Calculated properties

Formula  System  Functional  Remark  Result
hydroxylated (-111) surface of monoclinic HfO2 with 2.3 terminal OH/nm² and 2.3 bridging OH/nm²  band of the O-H stretch of hydrogen-bonded OH bonded to two Hf (2 modes per cell) at the reacting site before the step O-H* + MoOCl4 → O-MoOCl3* + HCl, cell covering 1.3 square nanometres  r²SCAN+rVV10  other bonds also changed, which the equation doesn't show  mean bond length ⟨r⟩ of the stretching bonds 0.997 Å; bond-projected interatomic force constant in Cartesian coordinates 34.0 eV/Å²; d(H···O) 1.73 Å
aqueous Si(OH)3-F + OH⁻ reaction (Si-F bond broken)  associative pathway, 4 additional explicit waters, etchant concentration 1 mol/L  r²SCAN-D4/SMD//B3LYP-D4  this method missed its lab check  ΔG_RC relative to isolated reactants (T = 25 °C) -28.0 kJ mol⁻¹; G_rel of the 1st TS (Si–O formation with 2-fold H transfer, 25 °C, separated reactants as reference) 16.9 kJ mol⁻¹; Gibbs free energy change for forming the intermediate adduct from the separated reactants at 25 °C -18.8 kJ mol⁻¹; Gibbs energy at 25 °C of the second transition state, where the silicon–fluorine bond breaks, referenced to infinitely separated reactants -4.5 kJ mol⁻¹; G(product complex) − G(separated reactants) at 25 °C -42.7 kJ mol⁻¹
zincblende ZnSe  H interstitial, charge -1, C2v symmetry, local vibrational mode: the 2nd highest of 3  RPBE at r²SCAN's lattice  the structure may be metastable in r2SCAN  harmonic vibrational frequency (64-site supercell, single k-point) 1028 cm-1
substitutional H on an O site in amorphous tin zinc oxide (Sn/Zn = 1/2)  mean across sites  HISS + transition-state theory with r²SCAN prefactors  a learned potential made the glass; not checked against measurements  common logarithm of the jump frequency in s⁻¹ for the lowest-barrier H migration step among metal cations, charge state +1, at 100 °C -12.0; common logarithm of the jump frequency in s⁻¹ for the lowest-barrier H migration step among metal cations, charge state +1, at 250 °C -4.7; common logarithm of the jump frequency in s⁻¹ for the lowest-barrier H migration step among metal cations, charge state +1, at 400 °C -0.7